Simulation summary

| compound | symmetry | theory | result |
|---|---|---|---|
| hexagonal LaPtTl | P-62m, #189 | DFT (r2SCAN) | mean Bader charge on lanthanum atoms 1.54 e; mean Bader charge on platinum atoms -1.35 e; mean Bader charge on thallium atoms -0.19 e |
| Ba2Pd6AuB | R-3m | DFT (r2SCAN) | mean Bader charge on barium atoms 1.29 e; mean Bader charge on palladium atoms -0.36 e; mean Bader charge on gold atoms -0.68 e; mean Bader charge on boron atoms 0.23 e |
| monoclinic Na2ZnCl2F2 | C2/m, #12 | DFT (r2SCAN) | mean Bader charge on sodium atoms 0.90 e; mean Bader charge on zinc atoms 1.36 e; mean Bader charge on chlorine atoms -0.75 e; mean Bader charge on fluorine atoms -0.82 e |
| monoclinic Y3AgZn3 | C2/m, #12 | DFT (r2SCAN) | mean Bader charge on yttrium atoms 1.53 e; mean Bader charge on silver atoms -1.04 e; mean Bader charge on zinc atoms -1.18 e |
| hexagonal LuRu2 | P63/mmc, #194 | DFT (r2SCAN) | mean Bader charge on lutetium atoms 1.57 e; mean Bader charge on ruthenium atoms -0.78 e |
| monoclinic Au3O4 | P21/c, #14 | DFT (r2SCAN) | mean Bader charge on gold atoms 1.10 e; mean Bader charge on oxygen atoms -0.83 e |
| triclinic C14H8N2O8 | P-1, #2 | r²SCAN+rVV10 | mean Bader charge on carbon atoms 0.72 e; mean Bader charge on hydrogen atoms 0.27 e; mean Bader charge on oxygen atoms -1.21 e; mean Bader charge on nitrogen atoms -1.28 e |
| tetragonal IrPt | P4/nmm, #129 | DFT (r2SCAN) | mean Bader charge on iridium atoms 0.10 e; mean Bader charge on platinum atoms -0.10 e |